Computed values

Crystal  Theory  Remark  Reaction energy (electronic) [eV]  Gibbs reaction energy at 200 °C, all gases at 1 bar each [eV]  Gibbs reaction energy at 300 °C, all gases at 1 bar each [eV]  Gibbs reaction energy at 400 °C, all gases at 1 bar each [eV]
reaction RuCp2(g) + 9 O2(g) → Ru(s) + 8 CO2(g) + 2 CO(g) + 5 H2(g)  r2SCAN+rVV10//rev-vdW-DF2  this method missed its lab check, putting depositions too far uphill  -33.34  -37.00  -37.61  -38.25